Relaxed structures from a DFT study of As on N's site at the threading screw (c-type) dislocation in AlN (P63mc)

They can include metastable forms and reference structures, such as a clean host or a free molecule. Learned potentials proposed many of the starting structures, and made any amorphous part.

The defect in the dipole's cell (Al336AsN335, charge -2), relaxed in r2SCAN:
672
Lattice="17.0646 -18.8737 2.4891 20.2065 18.8737 -2.4891 0 0 9.9566" pbc="T T T"
N 26.636 11.696 -1.444
N 15.847 14.322 -1.352
N 17.375 11.669 -1.34
N 23.54 11.712 -1.258
N 20.449 11.702 -1.223
N 18.903 14.411 -1.136
N 21.999 14.413 -1.081
Al 14.232 9.873 -1.004
Al 26.662 9.883 -0.905
N 20.446 17.116 -0.851
Al 15.798 7.216 -0.809
Al 25.09 7.217 -0.77
Al 17.347 9.885 -0.765
Al 15.796 12.543 -0.834
Al 20.442 9.899 -0.663
Al 23.547 9.905 -0.709
Al 25.111 12.583 -0.701
Al 18.893 7.194 -0.639
Al 21.991 7.208 -0.622
Al 18.889 12.595 -0.644
Al 21.997 12.595 -0.598
Al 17.325 15.289 -0.567
Al 17.345 4.503 -0.537
Al 23.55 4.531 -0.507
Al 20.446 4.502 -0.445
Al 20.441 15.288 -0.432
Al 18.908 1.81 -0.202
Al 22.02 1.811 -0.184
Al 25.116 1.903 -0.225
N 4.917 4.505 -0.122
Al 1.8 0.887 0.044
Al 17.326 -0.877 0.122
Al 20.451 -0.879 0.129
Al 4.894 0.882 0.065
Al 32.796 0.91 0.068
Al 35.963 0.886 0.054
N 32.826 4.507 0.104
N 7.979 4.608 0.097
Al 14.129 -0.92 0.212
Al 23.582 -0.874 0.208
Al 7.936 0.924 0.24
N 9.331 2.07 0.167
N 28.121 -2.137 0.378
N 9.594 7.194 0.42
Al 15.777 -3.574 0.507
Al 6.45 3.591 0.472
Al 25.086 -3.62 0.63
Al 26.679 -1.066 0.585
N 29.664 4.426 0.58
N 11.155 4.495 0.599
N 11.15 9.87 0.578
N 29.803 -4.564 0.729
Al 11.059 1.493 0.673
Al 31.279 3.491 0.736
Al 12.67 -3.526 0.822
Al 7.974 6.34 0.817
N 12.704 7.191 0.779
N 28.173 7.181 0.817
Al 9.443 3.764 0.884
N 14.257 9.877 0.897
Al 26.606 -6.354 0.959
N 7.975 -4.48 1.035
N 31.5 -1.96 1.044
Al 29.736 -1.355 0.987
N 12.868 1.955 1.049
N 26.626 9.88 0.995
Al 28.134 -3.791 1.095
N 14.275 4.546 1.114
N 26.571 4.467 1.093
N 15.811 7.201 1.091
N 25.057 7.198 1.124
N 17.357 9.892 1.135
N 15.811 12.577 1.063
Al 11.13 -6.282 1.16
N 9.559 -1.738 1.205
Al 29.758 6.229 1.184
Al 11.114 6.294 1.183
N 20.439 9.902 1.238
N 23.529 9.907 1.191
N 25.086 12.601 1.201
Al 9.567 -8.988 1.28
Al 29.749 -6.335 1.315
N 4.896 -4.468 1.32
N 18.891 7.183 1.261
N 21.977 7.193 1.28
Al 12.67 8.986 1.341
N 18.899 12.611 1.256
N 21.99 12.61 1.302
N 17.351 15.318 1.329
N 17.337 4.47 1.362
N 23.514 4.477 1.398
Al 28.216 8.96 1.421
Al 8.011 -6.3 1.526
Al 9.562 -3.621 1.495
N 6.427 -1.772 1.507
N 34.402 -1.736 1.544
N 20.426 4.475 1.456
Al 14.229 11.672 1.489
N 20.447 15.311 1.467
Al 31.327 -3.681 1.613
N 3.346 -1.764 1.635
N 15.763 1.745 1.6
Al 28.093 3.473 1.563
Al 12.7 3.673 1.571
Al 14.233 6.337 1.592
Al 26.645 6.275 1.586
Al 15.787 8.998 1.632
Al 26.648 11.647 1.637
N 24.96 1.726 1.681
N 18.866 1.767 1.699
N 21.946 1.763 1.718
Al 25.097 8.983 1.693
Al 17.339 11.685 1.74
Al 15.778 14.374 1.714
Al 17.332 6.294 1.827
Al 18.89 8.989 1.8
Al 21.994 8.995 1.825
Al 23.547 11.689 1.819
Al 6.463 -3.609 1.893
N 1.802 0.929 1.943
N 35.96 0.941 1.947
Al 15.77 3.604 1.934
Al 20.44 6.294 1.922
Al 23.546 6.295 1.858
Al 20.439 11.694 1.853
Al 18.877 14.394 1.94
Al 3.349 -3.596 2.045
N 17.306 -0.93 2.017
N 20.428 -0.928 2.031
N 4.901 0.931 1.97
N 32.758 1.021 2.002
Al 25.085 3.579 1.989
Al 21.992 14.385 1.996
N 14.1 -0.975 2.133
N 23.542 -0.954 2.116
Al 32.785 -0.887 2.141
N 7.941 0.938 2.103
N 27.842 1.7 2.104
Al 18.88 3.6 2.099
Al 21.986 3.598 2.115
Al 7.883 -0.89 2.208
Al 10.679 -0.734 2.188
Al 14.133 0.945 2.204
Al 20.431 17.077 2.226
N 18.875 -14.371 2.294
N 18.875 -3.61 2.292
N 21.985 -3.622 2.34
Al 1.789 -0.904 2.332
Al 4.887 -0.911 2.309
Al 35.943 -0.897 2.304
Al 29.254 0.557 2.25
N 15.755 -14.36 2.351
N 15.757 -3.614 2.402
N 26.626 -1.093 2.426
Al 17.313 0.91 2.362
Al 20.415 0.91 2.413
Al 23.469 0.899 2.447
N 10.962 0.983 2.424
N 6.471 3.618 2.377
N 17.322 -11.679 2.483
N 20.429 -11.679 2.476
N 18.877 -8.986 2.52
N 17.323 -6.293 2.501
N 20.43 -6.296 2.469
N 25.083 -3.68 2.531
Al 26.373 0.762 2.508
N 14.207 -11.666 2.639
N 23.522 -11.654 2.613
N 15.772 -8.992 2.614
N 21.979 -8.986 2.573
N 23.537 -6.324 2.591
Al 3.35 1.783 2.642
N 14.213 -6.331 2.684
N 12.642 -3.678 2.728
Al 15.748 -1.766 2.747
Al 18.876 -1.78 2.701
Al 34.391 1.793 2.662
N 9.549 3.688 2.743
N 31.302 3.694 2.659
N 8.02 6.318 2.717
Al 17.314 -15.289 2.817
Al 20.418 -15.296 2.827
N 25.096 -9.01 2.769
Al 21.983 -1.79 2.751
Al 6.431 1.782 2.759
Al 14.206 -15.286 2.939
N 11.076 -11.675 2.935
N 12.645 -8.981 2.853
N 26.643 -6.354 2.859
N 29.739 -1.207 2.883
Al 18.873 -12.596 3.008
Al 17.332 -4.476 2.985
Al 20.429 -4.479 2.956
N 28.183 -3.747 2.977
Al 25.051 -1.861 2.956
Al 9.49 1.841 3.039
Al 4.905 4.482 2.954
Al 15.772 -12.591 3.084
Al 21.967 -12.591 3.076
Al 17.333 -9.896 3.128
Al 20.423 -9.891 3.113
Al 18.881 -7.183 3.085
Al 21.969 -7.189 3.135
N 11.083 -6.296 3.061
Al 23.516 -4.511 3.081
Al 32.888 4.549 3.139
N 11.153 6.269 3.084
N 29.751 6.359 3.077
Al 23.509 -9.88 3.246
N 9.529 -8.986 3.179
Al 15.792 -7.201 3.189
N 29.779 -6.325 3.214
Al 14.246 -4.535 3.178
Al 7.973 4.515 3.228
N 12.702 8.963 3.241
Al 12.661 -12.589 3.301
Al 14.227 -9.887 3.291
Al 25.063 -7.215 3.333
Al 12.733 -1.957 3.32
Al 31.367 1.974 3.272
N 28.187 9.005 3.322
N 7.952 -6.326 3.426
Al 26.588 -4.556 3.396
N 9.422 -3.723 3.365
Al 28.189 -1.922 3.402
N 28.099 3.863 3.438
N 14.26 11.662 3.387
Al 26.628 -9.89 3.505
Al 12.678 -7.199 3.458
N 31.331 -3.601 3.505
N 12.668 3.517 3.469
N 14.244 6.267 3.486
N 26.581 6.372 3.479
Al 9.561 7.184 3.491
N 15.804 8.971 3.53
N 26.63 11.681 3.537
Al 11.116 -9.902 3.578
Al 28.183 -7.207 3.635
Al 29.753 4.572 3.635
N 25.065 9.017 3.591
N 17.363 11.675 3.637
N 15.835 14.364 3.603
Al 11.1 -4.512 3.654
Al 11.07 4.489 3.696
N 17.342 6.267 3.725
N 18.898 8.977 3.699
N 21.985 8.995 3.725
Al 11.118 9.879 3.658
N 23.539 11.712 3.719
Al 9.562 -7.214 3.808
Al 29.732 -4.532 3.815
N 6.425 -3.574 3.802
N 10.966 -1.381 3.792
N 29.751 1.291 3.806
N 15.783 3.561 3.824
N 20.434 6.277 3.821
N 23.519 6.289 3.757
N 20.448 11.698 3.754
N 18.906 14.401 3.842
N 3.336 -3.568 3.944
N 25.051 3.569 3.872
Al 12.659 7.184 3.869
Al 28.209 7.198 3.889
N 22.002 14.412 3.897
N 32.809 -0.818 4.049
Al 27.988 2.028 4.009
N 18.878 3.573 3.996
N 21.969 3.573 4.014
Al 14.223 9.878 3.975
Al 7.962 -4.597 4.149
N 7.905 -0.871 4.055
N 14.126 0.865 4.119
Al 26.656 9.878 4.075
Al 15.786 12.57 4.131
N 20.46 17.11 4.127
Al 9.287 -2.058 4.194
Al 31.126 -1.765 4.156
N 1.793 -0.875 4.231
N 4.88 -0.876 4.208
N 35.955 -0.865 4.2
Al 14.196 4.485 4.167
Al 26.597 4.618 4.178
Al 15.773 7.188 4.168
Al 25.082 7.231 4.21
Al 17.335 9.883 4.211
N 17.305 0.877 4.255
N 20.413 0.88 4.312
N 23.479 0.867 4.341
Al 12.466 1.767 4.284
Al 18.882 7.19 4.337
Al 20.439 9.895 4.315
Al 23.543 9.906 4.269
Al 18.888 12.588 4.334
Al 25.111 12.584 4.277
Al 4.894 -4.503 4.398
N 26.471 0.764 4.368
Al 17.313 4.494 4.438
Al 21.989 7.201 4.356
Al 21.996 12.594 4.38
Al 17.333 15.277 4.412
N 3.391 1.812 4.541
Al 20.432 4.501 4.532
Al 23.541 4.508 4.469
Al 20.444 15.284 4.546
Al 6.428 -1.811 4.641
N 15.811 -1.82 4.642
N 18.896 -1.809 4.6
Al 34.343 -1.782 4.59
Al 15.709 1.803 4.62
N 34.496 1.86 4.551
N 17.319 -15.25 4.716
N 20.428 -15.26 4.728
Al 3.339 -1.806 4.719
N 22 -1.819 4.651
N 6.523 1.806 4.661
N 14.209 -15.227 4.831
N 25.1 -1.873 4.838
Al 18.859 1.811 4.773
Al 21.964 1.817 4.819
Al 25.043 1.82 4.776
N 18.882 -12.573 4.907
N 17.338 -4.501 4.884
N 20.443 -4.5 4.857
N 9.705 1.849 4.897
N 4.945 4.498 4.856
N 15.771 -12.559 4.983
N 21.986 -12.573 4.977
N 17.335 -9.887 5.028
N 20.436 -9.885 5.013
N 18.888 -7.191 4.985
N 21.991 -7.196 5.036
N 23.551 -4.524 4.983
Al 1.825 0.889 5.02
Al 36.008 0.9 5.016
N 32.957 4.694 5.031
Al 17.31 -17.083 5.116
N 23.539 -9.883 5.145
N 15.795 -7.215 5.086
N 14.273 -4.603 5.074
Al 17.353 -0.879 5.091
Al 20.448 -0.88 5.109
Al 4.936 0.879 5.055
Al 32.992 0.96 5.141
N 31.66 2.195 5.124
N 8.06 4.508 5.119
N 12.663 -12.511 5.186
N 14.219 -9.858 5.187
N 25.101 -7.215 5.231
N 12.915 -2.067 5.154
Al 14.309 -0.924 5.238
Al 23.55 -0.881 5.194
Al 8.13 0.917 5.168
N 26.661 -4.534 5.286
N 28.34 -1.815 5.316
Al 15.771 -14.385 5.436
Al 18.872 -14.393 5.373
N 26.661 -9.901 5.403
N 12.655 -7.186 5.359
Al 18.895 -3.574 5.372
Al 21.993 -3.578 5.421
Al 26.657 -0.91 5.387
N 9.608 7.186 5.389
N 11.099 -9.854 5.475
N 28.22 -7.218 5.533
Al 20.436 -6.276 5.549
Al 15.798 -3.59 5.469
Al 6.477 3.574 5.466
N 29.783 4.621 5.516
Al 17.334 -11.691 5.561
Al 20.425 -11.69 5.555
Al 18.885 -8.984 5.598
Al 17.345 -6.281 5.575
N 11.09 -4.49 5.554
Al 25.081 -3.597 5.64
Al 11.181 -1.503 5.647
Al 29.895 1.589 5.583
N 11.178 4.493 5.59
N 11.151 9.872 5.556
Al 14.236 -11.664 5.709
Al 23.511 -11.677 5.702
Al 15.799 -8.995 5.692
Al 21.975 -8.982 5.656
N 9.536 -7.186 5.709
Al 23.531 -6.29 5.675
N 29.787 -4.532 5.707
Al 25.077 -8.996 5.85
Al 14.272 -6.34 5.775
Al 9.579 3.518 5.806
Al 31.459 3.888 5.79
Al 8.016 6.286 5.788
N 12.7 7.182 5.765
N 28.175 7.235 5.797
Al 12.681 -8.982 5.929
Al 26.632 -6.304 5.936
Al 12.801 -3.767 5.858
N 28.129 2.074 5.892
N 14.253 9.874 5.872
Al 11.126 -11.658 6.005
Al 28.191 -3.574 6.008
N 9.372 -1.957 6.007
N 14.264 4.481 6.049
N 26.525 4.619 6.035
N 26.632 9.919 5.975
N 15.825 12.553 6.03
Al 11.127 -6.298 6.123
N 7.963 -4.545 6.053
N 31.346 -1.804 6.115
N 15.803 7.184 6.063
N 25.05 7.249 6.107
N 17.356 9.88 6.109
N 12.685 1.735 6.216
Al 11.111 6.276 6.173
Al 29.787 6.351 6.196
N 18.89 7.182 6.237
N 20.439 9.904 6.216
N 23.525 9.926 6.168
N 18.903 12.604 6.235
N 25.095 12.618 6.177
Al 9.568 -8.99 6.254
Al 29.734 -6.302 6.299
N 4.896 -4.463 6.298
N 17.339 4.475 6.34
N 21.973 7.205 6.254
Al 12.67 8.981 6.319
N 21.994 12.616 6.28
N 17.364 15.302 6.32
Al 28.182 3.8 6.425
N 20.434 4.479 6.433
N 23.51 4.507 6.364
Al 28.218 9.004 6.405
N 20.457 15.309 6.445
Al 8.006 -6.34 6.527
Al 9.54 -3.68 6.523
Al 31.305 -3.628 6.525
N 34.428 -1.773 6.492
N 6.475 -1.744 6.538
N 15.818 1.775 6.524
Al 12.68 3.615 6.505
Al 14.227 6.296 6.545
Al 14.229 11.671 6.457
N 3.363 -1.763 6.62
N 25.106 1.831 6.644
Al 26.636 6.357 6.607
Al 15.783 8.987 6.604
Al 26.668 11.692 6.617
Al 29.876 -0.928 6.74
N 18.896 1.773 6.673
N 22.002 1.78 6.716
Al 25.096 9.022 6.678
Al 17.347 11.668 6.716
Al 15.809 14.32 6.704
Al 17.333 6.296 6.804
Al 23.544 6.32 6.83
Al 18.892 8.986 6.777
Al 21.994 9.004 6.802
Al 20.444 11.694 6.832
Al 23.553 11.703 6.798
Al 6.469 -3.605 6.872
N 1.841 0.929 6.92
N 4.95 0.932 6.949
N 36.039 0.939 6.918
Al 15.778 3.609 6.911
Al 20.442 6.298 6.899
Al 18.891 14.386 6.92
N 17.355 -17.048 7.012
Al 3.354 -3.595 7.027
N 17.351 -0.927 6.997
N 20.455 -0.92 7.01
N 33.077 0.926 6.985
Al 25.111 3.671 6.952
Al 22.004 14.389 6.975
N 14.303 -0.941 7.105
N 23.57 -0.91 7.088
Al 32.888 -0.894 7.118
N 8.154 0.976 7.087
Al 26.891 1.161 7.056
Al 18.89 3.605 7.074
Al 22.004 3.616 7.1
Al 8.104 -0.948 7.152
Al 11.584 0.706 7.191
N 30.161 0.828 7.197
Al 14.372 0.884 7.219
Al 20.45 17.077 7.203
N 18.894 -14.368 7.273
N 15.789 -14.345 7.334
N 18.892 -3.605 7.272
N 22.002 -3.603 7.32
Al 1.805 -0.905 7.31
Al 4.924 -0.909 7.292
N 26.706 -0.881 7.279
Al 35.96 -0.9 7.271
Al 17.361 0.914 7.338
N 20.442 -6.292 7.449
N 15.781 -3.614 7.375
N 11.27 -1.009 7.415
Al 20.461 0.918 7.388
Al 23.608 0.946 7.399
N 6.494 3.614 7.361
N 17.339 -11.67 7.461
N 20.445 -11.681 7.455
N 18.889 -8.983 7.498
N 17.336 -6.291 7.476
N 25.111 -3.604 7.53
N 23.549 -11.681 7.598
N 14.248 -11.605 7.609
N 15.789 -8.971 7.592
N 21.993 -8.988 7.554
N 23.551 -6.302 7.573
Al 3.382 1.782 7.617
N 31.355 3.75 7.633
N 25.103 -9.007 7.746
N 14.232 -6.311 7.676
N 12.698 -3.692 7.718
Al 18.907 -1.774 7.683
Al 22.02 -1.764 7.728
Al 6.506 1.764 7.695
Al 34.519 1.799 7.686
Al 31.564 1.89 7.694
N 9.608 3.673 7.711
N 8.034 6.328 7.679
Al 17.334 -15.286 7.798
Al 20.437 -15.296 7.805
N 12.658 -8.953 7.83
N 26.654 -6.337 7.827
Al 15.82 -1.781 7.768
Al 14.229 -15.254 7.903
N 11.106 -11.611 7.912
Al 20.446 -4.472 7.934
N 28.206 -3.662 7.894
Al 25.148 -1.726 7.872
Al 4.918 4.475 7.936
Al 18.885 -12.594 7.986
N 11.088 -6.265 8.025
Al 17.349 -4.477 7.96
Al 12.758 -1.851 8.031
Al 15.787 -12.573 8.056
Al 21.981 -12.599 8.058
Al 17.342 -9.888 8.108
Al 20.433 -9.89 8.092
Al 18.892 -7.18 8.063
Al 21.983 -7.182 8.113
Al 23.543 -4.475 8.058
N 11.158 6.29 8.074
N 29.769 6.354 8.09
Al 23.524 -9.893 8.222
N 9.534 -8.949 8.157
Al 15.807 -7.187 8.175
N 29.769 -6.311 8.197
Al 14.277 -4.515 8.205
N 28.136 3.872 8.214
Al 8.002 4.529 8.157
Al 32.909 4.544 8.171
N 12.708 8.971 8.219
Al 12.721 -12.48 8.291
Al 14.247 -9.849 8.271
Al 25.074 -7.206 8.304
Al 26.623 -4.528 8.333
Al 9.522 1.95 8.293
N 28.187 9.003 8.304
Al 12.685 -7.175 8.431
N 7.991 -6.261 8.423
N 31.39 -3.694 8.416
N 9.572 -3.521 8.421
N 12.821 3.718 8.374
N 14.286 6.321 8.446
N 14.274 11.648 8.357
Al 26.631 -9.898 8.48
Al 28.104 -1.892 8.481
N 26.589 6.347 8.497
Al 9.562 7.187 8.474
N 15.819 8.984 8.504
Al 11.128 -9.854 8.56
Al 28.182 -7.203 8.615
N 29.834 -1.231 8.611
Al 29.741 4.503 8.612
N 25.07 9.018 8.574
Al 11.118 9.869 8.636
Al 11.171 -4.493 8.653
Al 11.143 4.505 8.657
N 17.355 6.274 8.706
N 23.513 6.305 8.729
N 18.905 8.977 8.678
N 21.986 9 8.703
Al 9.579 -7.182 8.801
Al 29.741 -4.505 8.776
N 6.454 -3.557 8.763
N 11.286 1.365 8.783
N 15.815 3.573 8.821
N 25.043 3.629 8.841
N 20.44 6.279 8.799
Al 12.677 7.197 8.835
N 3.352 -3.565 8.925
Al 28.216 7.183 8.874
N 32.914 -0.866 8.992
N 18.9 3.573 8.973
N 21.985 3.582 8.998
Al 8.041 -4.485 9.11
N 8.113 -0.865 9.067
N 14.348 0.866 9.065
Al 26.703 4.502 9.137
Al 31.452 -1.977 9.16
Al 9.772 -1.768 9.223
N 1.811 -0.875 9.209
N 4.931 -0.874 9.185
N 35.978 -0.869 9.172
Al 29.762 0.673 9.165
N 17.369 0.878 9.236
Al 12.962 2.05 9.196
Al 14.278 4.59 9.167
N 20.458 0.88 9.285
N 23.586 0.886 9.293
Al 4.922 -4.487 9.374
As 27.35 1.166 9.399
N 3.357 1.813 9.515
Al 6.529 -1.802 9.56
N 18.883 -1.804 9.584
N 22.016 -1.802 9.63
Al 34.4 -1.792 9.596
N 6.441 1.822 9.59
N 31.267 1.82 9.581
N 34.408 1.822 9.584
N 17.338 -15.25 9.699
N 20.444 -15.26 9.705
Al 3.37 -1.802 9.689
N 15.741 -1.803 9.668
Al 15.82 1.808 9.662
N 14.23 -15.232 9.811
N 20.439 -4.492 9.834
N 25.134 -1.849 9.792
N 18.885 -12.57 9.886
N 17.318 -4.49 9.863
N 12.56 -1.851 9.888
N 15.777 -12.551 9.958
N 21.991 -12.579 9.957
N 17.33 -9.875 10.007
N 20.434 -9.884 9.991
N 18.88 -7.184 9.964
N 21.985 -7.195 10.011
N 23.545 -4.521 9.955
Al 17.354 -17.084 10.098
N 23.535 -9.889 10.118
N 15.772 -7.183 10.072
N 14.198 -4.505 10.096
N 12.682 -12.511 10.192
N 14.218 -9.85 10.171
N 25.085 -7.238 10.203
N 26.631 -4.62 10.233
N 12.642 -7.175 10.329
Al 18.885 -3.571 10.348
Al 15.784 -14.375 10.406
Al 18.884 -14.39 10.351
N 26.659 -9.902 10.381
Al 21.993 -3.573 10.395
Al 17.336 -11.684 10.539
Al 20.428 -11.689 10.532
N 11.101 -9.85 10.458
N 28.218 -7.231 10.517
Al 20.432 -6.272 10.526
N 11.07 -4.492 10.546
Al 18.883 -8.979 10.576
Al 21.973 -8.982 10.63
Al 17.336 -6.271 10.558
Al 23.526 -6.294 10.647
Al 14.248 -11.657 10.7
Al 23.516 -11.68 10.671
Al 15.791 -8.976 10.674
N 9.539 -7.178 10.698
Al 14.233 -6.286 10.749
Al 25.068 -9.009 10.826
Al 12.68 -8.971 10.91
Al 11.134 -11.658 10.997
N 17.317 -17.056 11.999
